r²SCAN+SOC predicts that LaNi$_{3}$Cu$_{2}$ (P6/mmm) has a density of states within about 0.2 eV of the Fermi level of 0.551 states/eV per atom.
MACE-MPA-0 (machine-learned potential) gives ordered Cd$_{0.2}$Zn$_{0.8}$S$_{0.2}$Te$_{0.8}$ (I$\bar{4}$) a bulk modulus of 45 GPa.
LDA gives Au2SnGeBr6 (R-3) a hole mass (harmonic mean over directions) of 0.233 m_e.
DD-r²SCANH gives Ba₂FHI₂ (P-4m2) (ε_[110] = +0.8%, uniaxial) a theoretical smallest direct gap of 5.630 eV.
PBEsol predicts that CaRu$_{2}$GeAs (I4mm) (+0.5% (100) biaxial strain) (remark: without LO-TO splitting) has a highest zone-center phonon of 286 cm⁻¹.
PBEsol gives Mg2GeO4 (Fd-3m) (at 3 GPa) a theoretical smallest direct gap of 3.355 eV. Experiment gives Mg2GeO4 (spinel, Fd-3m) an optical gap of 5.1 eV (film, spectroscopic ellipsometry).
CHGNet 0.3.0 (machine-learned potential) predicts that FeTaF$_{6}$ (Fm$\bar{3}$m) (+2% uniaxial strain parallel to [001]) has an energy relative to the unstrained cell of 1.857 meV/atom and a uniaxial stress, positive in tension of 1.855 GPa.
HSE06 predicts that CsKCdO$_{2}$ (C2/m) has a theoretical smallest direct gap of 2.579 eV.
r2SCAN predicts that Ag$_{3}$PdAl$_{3}$ (I4mm) has a density of states within about 0.4 eV of the Fermi level of 0.264 states/eV per atom and a highest zone-centre vibration of the computed cell of 312.8 cm⁻¹.
rVV10 gives Sb2BiPTe2Se4 (Cm) (remark: doubtful: the cell and its end members may not have kept one structure) an energy of mixing from SbBiTeSe2 and SbPTeSe2 in the Cm structure of -7.348 meV/atom.
PET-MAD-S 1.6 (machine-learned potential) predicts that Sr$_{2}$Au (Pnnm) (+1.2% (010) biaxial strain) (remark: without LO-TO splitting) has a highest zone-center phonon of 125 cm⁻¹.
r²SCAN+D3(BJ) gives LaPtI (P$\bar{3}$m1) a lowest optical phonon at the zone centre (negative if imaginary) of 43.67 cm⁻¹.